At the DFT (LDA) level, a (101)-oriented tetragonal Rb₂PoCl₆ surface [I4/m] (thickness t = 11.9 Å) shows a computed energy gap of 3.35 eV.
According to HSE12, tetragonal TlNi₃Y₂Ge₄ [P4̄m2] has a computed energy gap of 0.00 eV.